ScAlN2 [R3m], S substituting for N (next to 4 Sc), 1 in 16 by r2SCAN meta-GGA => ΔE_sub 1.63 eV
HfAlC2 [P4/mmm], Sn substituting for Al, 1 in 8 by SCAN+rVV10 (remark: doubtful: it includes the strain energy of another functional's geometry) => ΔE_sub 1.82 eV
TiSn4S5Se5 [P3m1], bromine at the selenium position (site 3 of 5), 1 out of 15 by r2SCAN meta-GGA (remark: doubtful: it includes the strain energy of another functional's geometry) => ΔE_sub -0.14 eV
HfNiGa [P-62m], zinc at the gallium position, 1 out of 9 by r2SCAN-L (remark: doubtful: it includes the strain energy of another functional's geometry) => ΔE_sub 0.55 eV
CrSbSe3 [Pnma], nickel at the chromium position, 1 out of 8 by HSE06 hybrid DFT (remark: doubtful: it includes the strain energy of another functional's geometry) => ΔE_sub 1.48 eV
ramsdellite TiO2, rhenium at the titanium position, 1 out of 8 by DFT (PBEsol) => ΔE_sub 5.87 eV
Hf5In3 [P63/mcm], tungsten at the hafnium position (8-fold site), 1 out of 20 by DFT (PBEsol) => ΔE_sub 0.81 eV
HfZrTi2S8, tin at the titanium position in a sheet, 1 out of 6 by PET-MAD-S 1.6 (machine-learned potential) => ΔE_sub 3.20 eV
MgScPtCu [F-43m], nickel at the platinum position, 1 out of 8 by HSE06 hybrid DFT => ΔE_sub 2.02 eV
HfGe2 [P3212], zirconium at the hafnium position, 1 out of 9 by HSE06 hybrid DFT => ΔE_sub -0.32 eV
V4Mo3Co [P4/mmm], tungsten at the molybdenum position (8-fold site), 1 out of 12 by N12 (remark: doubtful: it includes the strain energy of another functional's geometry) => ΔE_sub 0.10 eV
MgTaRuCo [F-43m], rhodium at the cobalt position, 1 out of 8 by PET-OMat-S (machine-learned potential) => ΔE_sub -0.95 eV